Simulation summary

PBEsol (partly with r2SCAN force constants) + T-matrix and Boltzmann transport gives Cl on P's site in zinc-blende GaP (space group F-43m) (charge +2, no free-carrier scattering, 1e20 defects/cm³) (remark: the same calculation in r2SCAN missed its lab check on dopants that give free carriers) an average defect scattering rate of 0.5 THz phonons from mass contrast alone of 4.5e-05 ns⁻¹, an average defect scattering rate of 1 THz phonons from mass contrast alone of 0.00080 ns⁻¹, an average defect scattering rate of 1.5 THz phonons from mass contrast alone of 0.0050 ns⁻¹, an average defect scattering rate of 2 THz phonons from mass contrast alone of 0.025 ns⁻¹ and an average defect scattering rate of 3 THz phonons from mass contrast alone of 0.19 ns⁻¹.
r2SCAN predicts that a free-standing 1.24 nm thick (100) film of CoSi2 (space group Fm-3m) (9 atomic layers, both faces Si-terminated, with 7.1 Cl atoms/nm² adsorbed in an ordered layer on the top face) has a DOS at E_F per conductor atom of 0.383 states/(eV atom).
r2SCAN predicts that an O atom (bonded to 1 In and 3 Zn at 1.92 to 2.29 Å) (the higher in coupling of 2 such) in amorphous In-Ga-Zn oxide (In:Ga:Zn = 1:1:2) (defect-free, quenched sample 6) (remark: such values missed their lab check; a learned potential made the glass) has a ¹⁷O NMR quadrupolar coupling parameter C_Q of 3.33 MHz and an electric-field-gradient (EFG) asymmetry η of 0.46.
ωB97M-V/SMD//B3LYP-D4 gives the second transition state in the aqueous cleavage of the Ga-O bond of Ga(OH)F(H2O)-OGa(OH)2(H2O) (a cluster model of Ga2O3) by H2O2 (keeping its O-O bond) (3 further explicit waters, etchant at 1 mol/L, a path on which the metal first binds the new group; at this point: Ga-O breaks) a Wiberg index of the scissile Ga–O bond to the leaving group of 0.10, a partial charge on the central Ga from IAO population analysis of 1.35 e and a leaving O atom charge (IAO) of -0.85 e.
RPBE predicts that gallium oxide (Ga2O3) (space group C2/m) (β-Ga₂O₃-type cell with a longest and b shortest, β = 104°, strain applied only perpendicular to the (100) planes, transverse dimensions held constant) has a tensile stress (true) at 8.2% extension of 8.64 GPa.
DD-PBE0 on HSE06 geometries predicts that the C–P complex (C(i)–P(Si)) in 4H-silicon carbide (4H polytype, charge +1, spin 1, on the hexagonal site of Si, about Cs symmetry, nucleus: C with 1 P at 1.82 Å and 3 Si at 1.92 to 1.94 Å, 3.3 Å from the atom with the most spin, mean of 2 alike) has an isotropic HFCC for ¹³C of 15.9 MHz, an axial component b of the carbon-13 hyperfine tensor (A∥ = a + 2b) of 1.76 MHz and a net unpaired spin inside the atomic Voronoi polyhedron of 0.032 electrons.
B2GP-PLYP-D3(BJ)//ωB97X-D3(BJ) predicts that the gas-phase dissociative electron attachment e⁻ + GaMe2(OEt) → GaMe(OEt) + CH3⁻ (remark: not checked against measurements) has a thermochemical threshold at 0 K of 3.19 eV.
B2GP-PLYP-D3(BJ)//ωB97X-D3(BJ) gives the gas-phase ion-pair formation e⁻ + HfCl(OMe) → HfCl⁺ + OCH3⁻ + e⁻ (remark: not checked against measurements; the spin-orbit correction may lower a closed shell slightly too much) a thermochemical threshold at 0 K of 10.98 eV.
optB88-vdW//rev-vdW-DF2 predicts that conversion of the ring species cyclo[CH2CH2CH2CH2CH]* to cyclo[CH2CH2CH2CHCH]* with release of H* onto Al/Ni-terminated NiAl(110) (remark: the same calculation in rev-vdW-DF2 missed its lab check) has a transition-state energy relative to the adsorbed reactant of 0.72 eV.
r2SCAN+rVV10 predicts that Hf0.5Zr0.5O2 + 6.25 at.% Si (cation basis), orthorhombic Pbca, antipolar (ε_xx = ε_yy = -3% referred to the polar phase's (111) plane, this phase's own lowest-energy orientation, one SQS realization, Hf15Zr15Si2O64) (remark: not checked against measurements) has a pseudocubic short-axis length of 4.955 Å, a middle pseudocubic lattice parameter of 5.010 Å and a pseudocubic long-axis length of 5.163 Å.
RPA+rSE@PBEsol//r2SCAN+rVV10 gives acetylacetone (enol) adsorbed on Si(100)-(2×1), with one OH and one H on each dimer, and every OH on the same side of the row (0.85 intact molecules per nm²) (remark: not checked against measurements; at best metastable, as a reacted form is lower in r2SCAN+rVV10) an E_ads (negative for stable adsorption) of -0.71 eV.
HSE06 on r2SCAN geometries gives an O atom (bonded to 1 In, 2 Ga and 1 Zn at 1.91 to 2.31 Å) in amorphous In-Ga-Zn oxide (In:Ga:Zn = 2:1:1) (defect-free, quenched sample 1) (remark: such values missed their lab check; a learned potential made the glass) a ¹⁷O NMR quadrupolar coupling parameter C_Q of 2.76 MHz.
CCSD(T)//PBE0-D3(BJ) gives the gas-phase reaction SiF3(OEt) → SiHF3 + MeCHO (remark: not checked against measurements) a ΔrH(298 K) of 178.4 kJ mol⁻¹.
r2SCAN on HSE06 geometries gives a vacant Al site (Va(Al)) in theta-alumina (charge +2, spin 3/2, on the Al site with 4 O at a mean 1.77 Å, about C1 symmetry, nucleus: Al with 6 O at 1.85 to 2.00 Å, 1.9 Å from the atom with the most spin, mean of 2 alike) (remark: a lower, rearranged state exists; the state is in doubt; the ground state is unsure; the isotropic part lacks core polarization) a ²⁷Al isotropic hyperfine coupling constant of -8.11 MHz and an axial part b of the aluminum-27 hyperfine interaction (A∥ = A_iso + 2b) of 0.34 MHz.
transition-state theory on ωB97M-V//r2SCAN+rVV10 predicts that the reaction H* + H* → H2(g) (recombinative desorption) at two neighbouring top atoms (Sc-H and Ga-H) on H-terminated GaN(0001) (H on 3 of every 4 surface atoms, 1.05 nm² slab cell) (remark: r2SCAN+rVV10 missed its lab check on barriers) has a common logarithm of the reaction rate constant over the barrier (s⁻¹) at T = 700 °C of 5.4, a common logarithm of the reaction rate constant over the barrier (s⁻¹) at T = 900 °C of 6.7 and a common logarithm of the reaction rate constant over the barrier (s⁻¹) at T = 1100 °C of 7.6.
ωB97M-V//ωB97X-D3(BJ) gives the gas-phase dissociation MgMe(NH2)⁺ → Mg(NH2) + CH3⁺ (remark: not checked against measurements) a D(0 K) of 4.20 eV.
HSE06 predicts that wurtzite-structure AlN containing 16.7 at.% magnesium and 16.7 at.% germanium relative to total cations (zero external stress, random alloy modelled by one Al32Mg8Ge8N48 SQS) (remark: this method missed its lab check) has a computed bandgap energy (counting any defect levels) of 3.57 eV.
CCSD(T)//ωB97X-D3(BJ) gives the formation of rearranged Ga(O2CH)⁻ and neutral O2CH by DEA to gaseous Ga(O2CH)2 (remark: not checked against measurements) a thermochemical threshold at 0 K of 2.38 eV.
ωB97M-V//ωB97X-D3(BJ) predicts that gaseous GeH2(NMe3) (name: dihydrido(trimethylamine)germanium) has an energy change on structural relaxation of the cation after vertical ionization of -0.63 eV.
ωB97M-V//ωB97X-D3(BJ) predicts that the gas-phase dissociation RuCl2(CO)2 → RuCl2(CO) + CO (remark: not checked against measurements) has a bond dissociation energy at 0 K of 1.39 eV.
PBE0-D3(BJ) gives gaseous Ti(C6H6)2 a center-to-ligand Ti-C distance of 2.229 Å, an IAO atomic charge at the Ti centre of 0.89 e and a central-atom Ti net charge from Bader charge analysis of 1.49 e.
CCSD(T)//PBE0-D3(BJ) gives the gas-phase reaction Ru2O2F8 → 2 RuOF4 (remark: not checked against measurements) a dissociation enthalpy (T = 298 K) of 26.0 kJ mol⁻¹.
LAK ΔSCF on r2SCAN geometries predicts that a Ga atom (neighbours O at 1.86, 1.86 and 1.87 Å; H at 1.54 Å; nearest metal Zn at 2.85 Å; 1.54 Å from the defect) at an O vacancy holding one H (charge -1; as H on metal; the missing O was bonded to 2 Ga and 1 Zn; nearest metals Ga at 1.6 Å, Zn at 1.7 Å, Ga at 2.1 Å, Ga at 3.1 Å and Zn at 3.5 Å) in a-InGaZnO4 (cooling rate 3 K/ps) (remark: not checked against measurements; a learned potential made the glass; it may ionize in a larger cell; metals trap two of the electrons, and in HSE06 such forms are almost never as stable as charge +1; without the cell's charged background, about 0.2 eV higher per unit of positive charge) has a ΔBE(Ga 2p) relative to the Ga mean in the defect-free film of -0.28 eV.
LAK on r2SCAN geometries predicts that a Ga atom (neighbours O at 1.83, 1.83 and 1.86 Å; nearest metal In at 2.78 Å; 1.79 Å from the defect) with the most spin in its sphere at an O vacancy (charge +1; the missing O was bonded to 1 In, 1 Ga and 2 Zn; nearest metals Ga at 1.8 Å, In at 2.0 Å, Zn at 2.6 Å, Zn at 2.8 Å and Zn at 2.9 Å) in non-crystalline In–Ga–Zn oxide with [In]:[Ga]:[Zn] = 3:1:2 (remark: not checked against measurements; a learned potential made the glass; the structure isn't a minimum in HSE06; the isotropic part lacks core polarization; this form is never the stable one in HSE06) has an isotropic hyperfine parameter for ⁶⁹Ga of 1370 MHz, a ⁶⁹Ga principal HFCC (smallest in magnitude) of 1299 MHz, a ⁶⁹Ga hyperfine principal value (intermediate in magnitude) of 1300 MHz and a largest-magnitude ⁶⁹Ga A-tensor principal component of 1510 MHz.
r2SCAN+rVV10 gives wurtzite Al0.75Sc0.25N doped with Zr (6.25% of cation sites), charge-compensated by cation vacancies (2.08% of cation sites) ((0001)-oriented film at 0% biaxial strain, single Al32Sc12Zr3N48 special quasirandom structure, monodomain) (remark: not checked against measurements) an e33 of 2.69 C/m2, an e31 of -0.67 C/m2, an e15 of -0.22 C/m2 and an effective piezoelectric stress coefficient e31,f of a clamped film of -2.22 C/m2.
r2SCAN+rVV10 gives the reaction Si-H + CH3OH → Si-OCH3 + H2 of one molecule with one Si-H bond in hydrogenated silicon nitride glass (SiN:H, H atomic fraction 20%) represented by Si44N62H26 (at one 1.49 Å bond picked for a low product, with the attacked Si bonded to 1 H and 3 N, and the leaving H to 1 Si, in the product) (remark: the glass is a bond-switching model) an interatomic distance from the attacked Si center to the O of the reacting molecule of 1.69 Å.
RPBE on rescaled r2SCAN geometries predicts that O trapped at a vacancy of Ta in Ta2N (space group P-31m) (O next to 5 Ta and 2 N, including the vacancy's formation, O taken from O2 gas, removed Ta referred to the pure element) (remark: not checked against measurements) has a solution energy without ZPE correction of -0.39 eV and a solution energy including r2SCAN zero-point energy of -0.35 eV.
transition-state theory on optB88-vdW//r2SCAN+rVV10 gives RuO4 adsorbed on a full inhibitor layer of trichloro(propyl)silane (bound by Si(nPr)Cl3 + H* → SiC3H7Cl2* + HCl; 2.6 per nm²) on a-Si3N4 with 4.3 NH2/nm² and 4.3 NH/nm² (surface cell area 1.16 nm²) (remark: not checked against measurements; one patch of a glass that a learned potential made; the slab has a lower form; with estimated vibrations) an activation energy for molecular desorption from the Arrhenius equation at 250 °C of 0.42 eV, a lg(k_des/s⁻¹), molecular desorption, T = 150 °C of 10.4, a lg(k_des/s⁻¹), molecular desorption, T = 250 °C of 11.4 and a lg(k_des/s⁻¹), molecular desorption, T = 350 °C of 12.0.
PBEsol on r2SCAN+rVV10 geometries predicts that SrSnO3 with the perovskite structure (orthorhombic Pnma film, (110) epitaxy, isotropic in-plane strain +2%, pseudocubic axes b ≥ a) (remark: not checked against measurements) has a mean Born dynamical charge of strontium in the a direction of 2.53 e, a mean Sr BEC along b of 2.53 e, an average Born effective charge of Sr along the c axis of 2.53 e, a mean Born dynamical charge of tin in the a direction of 4.29 e, a mean Sn BEC along b of 4.29 e and an average Born effective charge of Sn along the c axis of 4.36 e.
HSE06 on r2SCAN geometries predicts that an In atom (bonded to 5 O at 2.05 to 2.44 Å) in amorphous In-Ga-Zn oxide (In:Ga:Zn = 5:1:6) (defect-free, quenched sample 2) (remark: such values missed their lab check, which had only other elements; a learned potential made the glass) has a C_Q(¹¹⁵In) of 269 MHz.
optB88-vdW//r2SCAN+rVV10 gives the reaction HfCp(NMe2)3 → C11H22HfN3* + H* (by C-H scission; HfCp(NMe2)3 = (cyclopentadienyl)tris(dimethylamido)hafnium) at a full inhibitor layer of trichloro(propyl)silane (bound by Si(nPr)Cl3 → SiC3H7* + 3 Cl*; 1.3 per nm²) on bare tungsten(110) (surface cell area 1.48 nm²) (remark: not checked against measurements; the inhibitors move aside, over an unknown barrier) an E_TS − E(separated reactants) of -0.47 eV, an E_TS − E_IS, with the adsorbed state as initial state (IS) of 0.66 eV, a TS energy on the inhibited surface relative to that on the uninhibited surface, each at its best site of 2.05 eV and a ΔE_rxn (separated reactants → adsorbed products) of -1.41 eV.
B3LYP-D4/C-PCM with no outer waters gives [Cu(C2O4)(H2O)]− in water (distorted T-shaped, singlet, ligand bound by 2 carboxyl O; ligand, in any protonation state: oxalate) a smallest bond length r(Cu–O) to a ligand carboxyl group of 1.970 Å, a longest Cu–O(carboxyl) bond length of 2.195 Å and a r(Cu–O_water) of 1.962 Å.